Compound & Symmetry & System & Method & Remark & Result \\
\hline
Ir & Fm-3m & cleavage through a sheet of Al on Ir sites in the (111) plane, 3.91 Al per nm² or 1 per 4 primitive cells of the plane, neutral cell, cut between atomic planes 2.22 Å apart & DFT-r2SCAN & - & rigid separation energy in the large-separation limit 5.118 J/m² \\
tetragonal TiO$_{2}$ (titanium dioxide) & P4$_{2}$/mnm & cleavage along the (001) plane, rutile-type structure, cut between atomic planes 1.48 Å apart, with Ti and O outermost on both sides & DFT-r2SCAN & - & rigid-body separation energy E$_{sep}$ at a crack opening of 1.05 Å 3.388 J/m²; rigid-body separation energy E$_{sep}$ at a crack opening of 1.4 Å 4.177 J/m²; rigid-body separation energy E$_{sep}$ at a crack opening of 1.9 Å 4.835 J/m²; rigid-body separation energy E$_{sep}$ at a crack opening of 2.6 Å 5.245 J/m²; rigid-body separation energy E$_{sep}$ at a crack opening of 3.6 Å 5.427 J/m²; rigid separation energy in the large-separation limit 5.479 J/m² \\
hexagonal Ru (ruthenium) & P6$_{3}$/mmc & (0001) cleavage through a layer of substitutional Sn on Ru sites, 3.95 Sn per nm² or 1 per 4 primitive cells of the plane, neutral cell, cut between atomic planes 2.13 Å apart & DFT-r2SCAN & r2SCAN probably overstates the clean faces' magnetism & rigid-body separation energy E$_{sep}$ at a crack opening of 0.25 Å 0.406 J/m²; rigid-body separation energy E$_{sep}$ at a crack opening of 0.45 Å 1.020 J/m²; rigid-body separation energy E$_{sep}$ at a crack opening of 0.49 Å 1.151 J/m²; rigid-body separation energy E$_{sep}$ at a crack opening of 0.65 Å 1.665 J/m²; rigid-body separation energy E$_{sep}$ at a crack opening of 0.9 Å 2.404 J/m²; rigid-body separation energy E$_{sep}$ at a crack opening of 1.4 Å 3.485 J/m² \\